First-principles data

[DD-PBE0 on HSE06 geometries] alpha-Al2O3 (R-3c), Al-site Be, charge +1, spin 1, about C1 symmetry, nucleus: Al with 6 O at 1.82 to 1.98 Å, 1.89 Å from the atom with the most spin: ²⁷Al CQ = -2.94 MHz, Voronoi spin population of the atom = -0.008 electrons
[DD-PBE0 on HSE06 geometries] wurtzite AlN (P63mc), S on N's site next to Zr on Al's site, charge 0, spin 1, about C3v symmetry, nucleus: Al with 3 N at 1.85 to 1.87 Å and 1 S at 2.19 Å, 3.77 Å from the atom with the most spin, mean of 3 alike: ²⁷Al CQ = 9.69 MHz, Voronoi spin population of the atom = 0.024 electrons